Computed values

1. triclinic WSe4Cl in P-1: r2SCAN+rVV10 distance to the convex hull 32 meV atom⁻¹, cohesion energy 3.86 eV atom⁻¹, crystallographic density D_x 6.13 g/cm³, formation energy per atom including spin-orbit coupling -0.429 eV atom⁻¹
2. hexagonal SrZnGe in P6_3/mmc: DFT-r2SCAN imaginary part of the interband dielectric function at 3 eV 9.0, imaginary part of the interband dielectric function at 5 eV 6.6
3. orthorhombic CuMnSnSe4 in Imma: DFT-r2SCAN (remark: metallic, and in good metals electrons carry most of the heat) bulk/shear modulus ratio 2.67, longitudinal wave speed c_L 4.16 km s⁻¹, speed of sound (transverse waves) 2.08 km s⁻¹, mean sound speed 2.33 km s⁻¹, Debye temperature (Θ_D) 246 K, κ_L,min 0.58 W m⁻¹ K⁻¹
4. orthorhombic KCuPaS3 in Cmcm: DFT-r2SCAN Cu–S nearest-neighbor distance 2.31 Å, Pa–S nearest-neighbor distance 2.75 Å, K–S nearest-neighbor distance 3.23 Å